First-principles data

Ti2NiAl3, thin (10-10)-oriented layer, about 9 Å thick (on the ordered crystal's own axes); DFT (PBEsol); average DOS within approximately ±0.2 eV of the Fermi level: 1.046 states/eV per atom; spin polarisation near the Fermi level: -2.91 %; highest spin magnetic moment among all atomic sites: 0.482 μ_B
HgSb2S2Cl2 [C2/m]; PET-OMat-S (machine-learned potential) (remark: doubtful: it relaxed to a cell whose proportions differ from the given one's by over 8%); Hill-averaged shear modulus G_H: 2.95 GPa; Young's modulus (Voigt–Reuss–Hill average): 7.77 GPa; maximum phonon frequency at Γ (simulation cell): 307.1 cm⁻¹; Poisson's ratio from the Hill-averaged bulk and shear moduli: 0.319; longitudinal wave velocity of the polycrystalline aggregate: 1.578 km/s; aggregate shear-wave velocity V_S: 0.814 km/s
tetragonal Sc5Pd4Al [No. 123], (110)-oriented surface, 9.3 Å film; BEEF-vdW (remark: doubtful: it includes the strain energy of another functional's geometry); surface energy γ: 1.25 J m-2
hexagonal Zr2Ga [No. 194], neutral vacant Zr site (14-fold site), 36-atom cell; r²SCAN+SOC; average DOS within approximately ±0.4 eV of the Fermi level: 0.824 states/eV per atom